DFT results

Compound  Symmetry  Functional  Remark  Mixing energy relative to CsPS3 and CsPO3 in the Immm structure [meV/atom]
orthorhombic Cs2P2SO5  Imm2, #44  DFT (PBEsol)  doubtful: the cell and its end members may not have kept one structure  33.75